optB88-vdW predicts that tetragonal ScNb2Si2 [P4/mbm] has a formation energy of -0.64 eV/atom. HSE06 gives hexagonal Rb2NaP [P63/mmc] (under biaxial strain of -0.75% in the (0001) plane) an out-of-plane strain normal to (0001) of 1.032 %. r2SCAN predicts that rhombohedral HgZn4SeTe4 [R3m] (remark: doubtful) has a mean κ_lat (T = 300 K) of 1.841 W/mK, a lattice thermal conductivity parallel to c (300 K) of 0.805 W/mK and a direction-averaged lattice contribution to the thermal conductivity at 300 K with every element isotopically pure of 1.875 W/mK. PET-OMat-S+D3(BJ) (machine-learned potential) gives trigonal Hf2PtS4Se2 [P3m1] a formation energy of -1.21 eV/atom.